amorphous InGaZnO4 of low density (5.24 g/cm³), Zn atom (bonded to 4 O; 3.32 Å from the defect) at an O vacancy (charge +2; the missing O was bonded to 1 Ga and 2 Zn; nearest metals Zn at 2.1 Å, Zn at 3.1 Å, Zn at 3.3 Å, Zn at 3.4 Å and In at 3.4 Å) | LAK on r²SCAN geometries (remark: such values missed their lab check; a learned potential made the glass; includes a lasting rearrangement of the glass; the sign means little, as η is near 1) | ⁶⁷Zn NQCC (C_Q): -22.6 MHz
amorphous oxide of In and Zn in the atomic ratio 1:3, Zn atom (bonded to 4 O; 3.56 Å from the defect) at an O vacancy (charge +2; the missing O was bonded to 1 In and 3 Zn; nearest metals Zn at 1.9 Å, In at 2.6 Å, Zn at 2.7 Å, Zn at 2.7 Å and Zn at 3.1 Å) | r²SCAN (remark: such values missed their lab check; a learned potential made the glass) | ⁶⁷Zn NQCC (C_Q): 13.8 MHz | quadrupolar asymmetry: 0.71